| Compound | Symmetry | Functional | E_f [eV/atom] |
|---|---|---|---|
| Ba2Ag5LaSe5S | Cm | SevenNet-0 (machine-learned potential) | -1.1 |